When YTiPd6 (space group Pmm2) is calculated with PBEsol (remark: without LO-TO splitting), the highest optical phonon frequency at Γ is 213 cm^-1. When NiCo3Ge3Si (space group R3, no. 146) (-2.4% (10-10) biaxial strain, out-of-plane dimension fixed) is calculated with r2SCAN, the density of states within about 0.2 eV of the Fermi energy is 0.388 states/eV per atom, the strain energy per atom is 19.74 meV per atom and the average in-plane stress (tensile positive) is -12.07 GPa.